First-principles data

Q: What does HSE06 on r²SCAN geometries give for a Zn atom (bonded to 3 O; 3.88 Å from the defect) at an O vacancy holding one H (charge -1; as H on metal; the missing O was bonded to 1 Ga and 2 Zn; nearest metals Zn at 1.6 Å, Ga at 1.7 Å, Zn at 2.1 Å, Zn at 2.8 Å and Zn at 3.7 Å) in amorphous InGaZnO4 with a low mass density of 5.24 g cm⁻³ (remark: such values missed their lab check; a learned potential made the glass; it may ionize in a larger cell; metals trap two of the electrons, and in HSE06 such forms are almost never as stable as charge +1)?
A: The C_Q (e²qQ/h) of ⁶⁷Zn is 52.6 MHz.